formula	case	method	remark	removal energy (at the easiest site found, with any ligands taken from the surface) [eV]
partially Cl-substituted Ge(110):H (one H per top Ge atom, 4.4 H nm⁻² exchanged for Cl)	removal of one surface atom as GeCl(g), 1.36 nm² supercell	RPBE//r²SCAN+rVV10	not checked against measurements; an upper bound	2.79